Crystal & System & Functional & Remark & Result \\
\hline
H/Ru(0001) (1 ML, fcc hollow) & N atom (in C6H18N3Sn; bonded to 2 C and Sn; one of 2 alike) of reacted Sn(NMe2)4 (split into C6H18N3Sn (on Ru) and C2H7N (with H from the slab, with no bond to the surface)), coverage 0.99 per nm² & RPBE ΔSCF on r2SCAN+rVV10 geometries & not checked against measurements; other products may be lower; a charge-transfer final state, so the main line may lie higher & Fermi-referenced nitrogen 1s binding energy plus the adsorbate-free surface's work function, minus the 1s binding energy of nitrogen bonded to 2 C and Sn in gaseous Sn(NMe2)4 -1.08 eV \\
low-density a-InGaZnO4 (ρ = 4.75 g/cm³) & Zn atom (bonded to 4 O; to 3 O without the defect; 3.87 Å from the defect) at an O vacancy (charge +2; the missing O was bonded to 3 In; nearest metals In at 2.3 Å, In at 2.5 Å, In at 2.7 Å, Ga at 3.2 Å and Ga at 3.6 Å) & LAK on r2SCAN geometries & such values missed their lab check; a learned potential made the glass & ⁶⁷Zn quadrupole coupling constant (C_Q) -29.0 MHz \\
amorphous SiO2 with 4.1×10¹⁴ OH/cm² & reaction O-H* + HfCl4 → O-HfCl3* + HCl at a full inhibitor layer of benzotriazole (bound by benzotriazole + OH* → C6H4N3* + H2O; 2.1 per nm²), 1.45 nm² cell & r2SCAN+rVV10 & one patch of a glass that a learned potential made; the slab has a lower form & reacting H-Cl distance at the transition state 1.50 Å; reacting Hf-O distance at the transition state 2.03 Å; shortest of the 3 reacting O–H distances at the transition state 1.02 Å; longest reacting O–H bond distance in the transition-state structure, of 3 1.52 Å; reacting Hf-Cl distance at the transition state 2.62 Å \\
a-InGaZnO (In:Ga:Zn = 3:1:2) & 96 O atoms, defect-free, quenched sample 7 & r²SCAN & not checked against measurements; a learned potential made the glass & rms deviation of per-atom initial-state O 1s shifts from their mean 0.31 eV; lowest initial-state O 1s BE shift relative to the site average -0.73 eV; maximum initial-state O 1s binding-energy shift relative to the mean over these atoms 0.93 eV \\